Computed values

At the r²SCAN level, La₂HfVN₅ in Cmc2₁, orthorhombic shows a V–N nearest-neighbor distance of 1.73 angstrom, a Hf–N nearest-neighbor distance of 2.03 angstrom and a La–N nearest-neighbor distance of 2.52 angstrom.

At the r²SCAN level, Sc₃Zr₂S₈ in C2/m, monoclinic shows a Zr–S nearest-neighbor distance of 2.47 angstrom and a Sc–S nearest-neighbor distance of 2.52 angstrom.

At the r²SCAN level, La₅PtAg₂ in Pbam, orthorhombic shows a La–Pt nearest-neighbor distance of 2.81 angstrom and a La–Ag nearest-neighbor distance of 3.13 angstrom.

At the r²SCAN level, TmH2 in Fm-3m shows a Tm–H nearest-neighbor distance of 2.19 angstrom.

According to r²SCAN, LiBaSmS₃ in Pnma, orthorhombic has a Li–S nearest-neighbor distance of 2.39 angstrom, a Sm–S nearest-neighbor distance of 2.79 angstrom and a Ba–S nearest-neighbor distance of 3.18 angstrom.

At the r²SCAN level, Ca₂Cu₂Al₃ in C2/m, monoclinic shows a Cu–Al nearest-neighbor distance of 2.48 angstrom and a Ca–Cu nearest-neighbor distance of 2.94 angstrom.

According to r2SCAN+rVV10, CsInSb in C2/m, monoclinic has an In–Sb nearest-neighbor distance of 2.93 angstrom and a Cs–Sb nearest-neighbor distance of 3.61 angstrom.

According to r²SCAN, Y₅Pd₂Ga₄ in Pbam, orthorhombic has a Pd–Ga nearest-neighbor distance of 2.70 angstrom, an Y–Pd nearest-neighbor distance of 2.82 angstrom and an Y–Ga nearest-neighbor distance of 3.09 angstrom.

At the r2SCAN+rVV10 level, TaP₄S₄Cl₅ in P1̄, triclinic shows a P–S nearest-neighbor distance of 2.09 angstrom and a Ta–Cl nearest-neighbor distance of 2.28 angstrom.

According to r2SCAN+rVV10, C₁₈H₁₃BrN₂O₂ in Pc, monoclinic has a C–Br nearest-neighbor distance of 1.90 angstrom.

At the r²SCAN level, Ba₆NiRh in R3̄, rhombohedral shows a Ba–Rh nearest-neighbor distance of 3.09 angstrom and a Ba–Ni nearest-neighbor distance of 3.14 angstrom.

According to r2SCAN+rVV10, LiHgI in Cmcm has a Li–I nearest-neighbor distance of 2.75 angstrom and a Li–Hg nearest-neighbor distance of 3.09 angstrom.

According to r²SCAN, TaCoAl in Cmcm has a Co–Al nearest-neighbor distance of 2.51 angstrom and a Ta–Co nearest-neighbor distance of 2.56 angstrom.

At the r²SCAN level, BiGaO₂S in P4mm, tetragonal shows a Ga–O nearest-neighbor distance of 2.01 angstrom, a Ga–S nearest-neighbor distance of 2.23 angstrom and a Bi–O nearest-neighbor distance of 2.35 angstrom.

According to r²SCAN, Zr₃Co₂Au₃ in P6̄2m, hexagonal has a Zr–Co nearest-neighbor distance of 2.66 angstrom and a Co–Au nearest-neighbor distance of 2.76 angstrom.

According to r²SCAN, Cs3LiP2O7 in C2221 has a P–O nearest-neighbor distance of 1.52 angstrom, a Li–O nearest-neighbor distance of 1.99 angstrom and a Cs–O nearest-neighbor distance of 3.01 angstrom.

At the r²SCAN level, La₄Ge₂Bi in I4̄2d, tetragonal shows a La–Ge nearest-neighbor distance of 3.05 angstrom and a La–Bi nearest-neighbor distance of 3.27 angstrom.

According to r²SCAN, Rh₄SiB in C2/c, monoclinic has a Rh–B nearest-neighbor distance of 2.11 angstrom and a Rh–Si nearest-neighbor distance of 2.37 angstrom.

At the r2SCAN+rVV10 level, CsLiAlSb2 in C2/m shows an Al–Sb nearest-neighbor distance of 2.67 angstrom, a Li–Sb nearest-neighbor distance of 2.77 angstrom and a first-neighbor distance r(Cs–Cs) of 3.81 angstrom.

According to r2SCAN+U+rVV10, Pb₂MnInBr₈ in P2/m, monoclinic has a Mn–Br nearest-neighbor distance of 2.70 angstrom, an In–Br nearest-neighbor distance of 2.85 angstrom and a Pb–Br nearest-neighbor distance of 2.99 angstrom.

At the r²SCAN level, Sc3Zr13 in Amm2 shows a first-neighbor distance r(Zr–Zr) of 3.16 angstrom and a Sc–Zr nearest-neighbor distance of 3.18 angstrom.

At the r²SCAN level, ThCoSb in F4̄3m, cubic shows a Co–Sb nearest-neighbor distance of 2.81 angstrom and a Th–Co nearest-neighbor distance of 2.81 angstrom.

At the r2SCAN+rVV10 level, GaSbO₃ in R3̄, rhombohedral shows a Ga–O nearest-neighbor distance of 1.97 angstrom and a Sb–O nearest-neighbor distance of 1.98 angstrom.

At the r2SCAN+rVV10 level, LaAmCl6 in P-6 shows an Am–Cl nearest-neighbor distance of 2.90 angstrom and a La–Cl nearest-neighbor distance of 2.93 angstrom.